[r²SCAN] Y3AuZn2 (P4/mmm), neutral Zn vacancy, 24-atom cell, from the pure elements: defect formation energy = 1.4 eV
[r²SCAN] Sc3Ge4 (Cmcm), neutral native Ge interstitial, 42-atom supercell, Ge-rich conditions: defect formation energy = 1.8 eV
[r²SCAN] SnPd4BaP2 (P4/mmm), neutral missing Pd atom, 32-atom supercell, elemental reference states: defect formation energy = 1.3 eV
[BEEF-vdW] W2V2S5Te3 (P3m1), neutral Cu interstitial, 36-atom cell, from the pure elements (remark: doubtful: it includes the strain energy of another functional's geometry): defect formation energy = -0.2 eV